Calculated properties

* Nb4VW3 (Cmmm): r2SCAN+SOC density of states N(E) averaged over approximately EF ± 0.4 eV 0.966 states/eV per atom, enthalpy of mixing ΔH_mix from the Cmmm end members V5W3 and Nb5W3 29.49 meV per atom
* NbMo3S4Se4 (P-6m2, hexagonal), Cl at the Se position (next to 3 Nb), 1 in every 16 substituted: optB88-vdW density of states N(E) averaged over approximately EF ± 0.4 eV 0.181 states/eV per atom
* HfCoSi (Pnma), Pd substituting for Co, 1 in 8: SevenNet-l3i5 (machine-learned potential) substitution energy 0.0 eV
* KScSe2, (11-20)-oriented film, ca. 14 Å thick, in the ordered crystal's own setting, outermost K sites occupied by Ag: HSE theoretical bandgap energy 2.2 eV
* Mg2LaZn4(100) (I4/mmm, tetragonal), 10.4 Å thin film: HISS+SOC theoretical bandgap energy 0.0 eV
* ordered Mg0.5Hg0.5Te(100) (Pmn21, orthorhombic), 9.2 Å thin film: r²SCAN ionization energy 5.6 eV
* Y4Co4InGa (P4/m, tetragonal): LDA density of states N(E) averaged over approximately EF ± 0.4 eV 0.958 states/eV per atom, electron spin polarization in an energy window around EF -7.56 %, maximum local spin moment 0.266 μ_B
* Mg2PtSn(110) (P4/mmm, tetragonal), 8.9 Å thin film: WC WF 4.0 eV
* Y2CN2O2(11-20) (P-3m1, trigonal), 9.2 Å thin film: r2SCAN+rVV10 electron affinity 1.3 eV
* Mg14InBi (P4/mmm, tetragonal), neutral vacant Mg site (site 1 of 5), 32-site supercell: LDA density of states N(E) averaged over approximately EF ± 0.4 eV 0.361 states/eV per atom
* AsP3Te6 (Cm, monoclinic): rVV10 volume 28 A^3/atom
* CaMgAu4In2(11-20) (R-3m, rhombohedral), 4.8 Å thin film: r²SCAN mean nearest-neighbour distance 2.844 Å, film thickness (nucleus to nucleus) 2.933 Å, shortest interatomic distance d_min 2.781 Å
* ThNiAl(10-10) (P-62m, hexagonal), 12.0 Å thin film: rVV10 density of states N(E) averaged over approximately EF ± 0.2 eV 0.715 states/eV per atom
* Ga3AlN3As (Pm, monoclinic): r2SCAN+SOC density of states N(E) averaged over approximately EF ± 0.4 eV 0.040 states/eV per atom
* Ta7Mo(11-20) (R-3m, rhombohedral), 6.9 Å thin film: r²SCAN density of states N(E) averaged over approximately EF ± 0.2 eV 1.190 states/eV per atom
* GaAl4As2Sb3 (Cm, monoclinic): revTPSS lowest photon energy hν with α ≥ 10 μm⁻¹ 2.130 eV, reflectance R at λ = 589 nm 37.88 %, 589 nm refractive index 4.151, 589 nm extinction coefficient 0.446, 193 nm refractive index 0.911, 193 nm extinction coefficient 2.346
* HfTi2MoC2N2 (C2, monoclinic): GGA-PBEsol density of states N(E) averaged over approximately EF ± 0.4 eV 0.367 states/eV per atom, enthalpy of mixing ΔH_mix from the Imm2 end members Ti3MoC2N2 and Hf3MoC2N2 32.78 meV per atom
* K4H2ClBr (P2/m, monoclinic), neutral vacant H site (site 2 of 2), 32-site supercell: HSE theoretical largest energy gap near the Fermi level 2.688 eV, theoretical occupied-unoccupied gap 1.085 eV, total spin moment per cell 1 μ_B, maximum local spin moment 0.023 μ_B
* Rb2CaCl2I2 (I4/mmm, tetragonal): r²SCAN theoretical largest energy gap near the Fermi level 4.827 eV, theoretical occupied-unoccupied gap 4.827 eV
* RbLiTe (P4/nmm), Ba substituting for Rb, 1 in 16: GGA-PBEsol theoretical largest energy gap near the Fermi level 2.269 eV, theoretical occupied-unoccupied gap 0.000 eV
* In3Ga2Al2P7 (R3m, rhombohedral), neutral vacant Ga site (site 1 of 2), 42-site supercell: GGA-PBEsol (remark: doubtful: the moment doesn't fit the electron count, so bands are partly filled on this k-mesh) total spin moment per cell 0.556 μ_B, maximum local spin moment 0.049 μ_B
* CaHgO2(11-20) (P63/mmc, hexagonal), 5.3 Å thin film: GGA-PBEsol ionization energy 4.5 eV
* BaNiSi(100) (P4/nmm, tetragonal), 10.0 Å thin film: WC density of states N(E) averaged over approximately EF ± 0.2 eV 0.813 states/eV per atom
* TaCr2 (Fd-3m), Au substituting for Ta, 1 in 8: MACE-MPA-0 (machine-learned potential) substitution energy 1.2 eV